formula & space group & case & functional & remark & total spin magnetic moment of the cell [μ_B] & highest spin magnetic moment among all atomic sites [μ_B] \\
\hline
Ca2AsCl & P3m1 & neutral Cl vacancy, 36-atom cell & HSE06@PBE & doubtful: a single step from semilocal orbitals may not be sound here & 1 & 0.016 \\
K$_{2}$Se & I4/mmm, no. 139 & Bi on the Se site, biaxial ε$_{∥}$ = +1.5% on (001), doping level 1/8 & r2SCAN+D3(BJ) & - & 1 & 0.347 \\
InN$_{4}$Y$_{3}$ & R$\bar{3}$m, no. 166 & neutral vacancy on the In sublattice, +1.2% biaxial strain in the (0001) plane (cubic {111}), 32-atom supercell & r2SCAN+D3(BJ)-ATM & doubtful: the moment doesn't fit the electron count, so bands are partly filled on this k-mesh & 2.356 & 0.282 \\
ordered MoS$_{0.5}$Se$_{0.5}$Te & Cm, no. 8 & neutral vacancy on the Te sublattice (site 4 of 4), 24 atoms/cell & DFT-PBE & doubtful & 0.104 & 0.070 \\